Computed values

Crystal, Case, Theory, Remark, Result
"WOCl4 adsorbed on bare cubic TaN(100), distorted", "coverage 0.65 per nm², intact", r2SCAN+rVV10, "partly dissociated, with a bond stretched by over 18%; distant slab atoms move, so it may depend on the cell's size; the thin slab distorts; the surface is metastable, as it has a lower form", net Bader charge on the adsorbate -1.83 e; work function change on adsorption 1.39 eV
Al(CH₃)Cl adsorbed on the Ni(111) surface, -, rev-vdW-DF2, "some starts fell apart, so it may be short-lived", net Bader charge on the adsorbate 0.64 e; work function change on adsorption (one adsorbate per 0.85 nm²) -0.22 eV; highest harmonic wavenumber of the adsorbate 3027 cm-1
TaCl5 adsorbed on bare α-Al2O3(0001), "coverage 0.73 per nm², intact", r2SCAN+rVV10, -, net Bader charge on the adsorbate -0.44 e; vacuum level shift on adsorption 0.88 eV
TMA on the clean Rh(111) surface, "molecular adsorption, coverage 1.01 nm⁻²", r2SCAN+rVV10, -, net Bader charge on the adsorbate 0.81 e; work function change on adsorption -0.66 eV
Al(CH3CH(CH2)CH3)3 adsorbed on Al/Ni-terminated NiAl(110) precovered with 7.3 CO per nm², 1.64 nm² cell, rev-vdW-DF2, it may split as it lands, net Bader charge on the adsorbate 0.11 e; work function change on adsorption 0.02 eV; highest harmonic wavenumber of the adsorbate 3020 cm-1
PF₂ adsorbed on the (110) facet of Mo₃Si with Si as the terminating layer, -, rev-vdW-DF2, -, net Bader charge on the adsorbate -0.57 e; work function change on adsorption (one adsorbate per 1.35 nm²) 0.44 eV; highest harmonic wavenumber of the adsorbate 732 cm-1
iPrOH adsorbed on bare Mo(110), "molecular adsorption, coverage 0.89 nm⁻²", r2SCAN+rVV10, -, net Bader charge on the adsorbate -0.04 e; work function change on adsorption -1.03 eV
Hf(OMe)4 adsorbed on amorphous SiO2 with 4.1 F per nm², "molecular adsorption, coverage 0.69 nm⁻²", r2SCAN+rVV10, "one small patch, and a learned potential made the glass; the surface is metastable, as it has a lower form; at best metastable, as a reacted form is lower in r2SCAN+rVV10", net Bader charge on the adsorbate 0.01 e; vacuum level shift on adsorption -1.03 eV
"GaMe3 adsorbed on Si(111), with one Cl on each top Si atom", "molecular adsorption, coverage 0.87 nm⁻²", r2SCAN+rVV10, -, net Bader charge on the adsorbate 0.01 e; vacuum level shift on adsorption 0.03 eV
"tricarbonyl(1,3-cyclohexadiene)ruthenium adsorbed on Co(0001), with a full layer of H in fcc hollows", "molecular adsorption, coverage 1.19 nm⁻²", r2SCAN+rVV10, -, net Bader charge on the adsorbate -0.02 e; work function change on adsorption -0.04 eV; magnitude of the adsorbate's Hirshfeld spin moment 0.00 μB
adsorbed cyclo[C(CH₃)(SiI)CHCHCHCH] on the Si-terminated PtSi(011) surface (axes b < a < c), -, rev-vdW-DF2, -, net Bader charge on the adsorbate -0.57 e; work function change on adsorption (one adsorbate per 1.58 nm²) -0.66 eV; highest harmonic wavenumber of the adsorbate 3109 cm-1
C₂F₆ adsorbate on the clean (111) surface of copper, "molecular adsorption, coverage 1.14 nm⁻²", r2SCAN+rVV10, -, net Bader charge on the adsorbate -0.06 e; work function change on adsorption -0.19 eV
O₂ on the bare p(2×2)-reconstructed Ge(100) surface with buckled dimers, "molecular adsorption, coverage 0.78 nm⁻²", r2SCAN+rVV10, "at best metastable, as a reacted form is lower in r2SCAN+rVV10", net Bader charge on the adsorbate -1.19 e; vacuum level shift on adsorption 0.49 eV; magnitude of the adsorbate's Hirshfeld spin moment 0.00 μB
CH3CH(CH2)CH3 adsorbed on Al-terminated γ-TiAl(110), -, rev-vdW-DF2, -, net Bader charge on the adsorbate -0.75 e; work function change on adsorption (one adsorbate per 1.37 nm²) 0.06 eV; highest harmonic wavenumber of the adsorbate 2999 cm-1
CN adsorbate on the Al/Rh-terminated RhAl(110) facet, -, rev-vdW-DF2, -, net Bader charge on the adsorbate -0.88 e; work function change on adsorption (one adsorbate per 1.01 nm²) 0.22 eV; highest harmonic wavenumber of the adsorbate 1815 cm-1
H2O adsorbed on amorphous Ta2O5 with 4.7 OH per nm², "coverage 0.79 per nm², intact", r2SCAN+rVV10, "one small patch, and a learned potential made the glass; the surface is metastable, as it has a lower form", net Bader charge on the adsorbate 0.07 e; vacuum level shift on adsorption -0.02 eV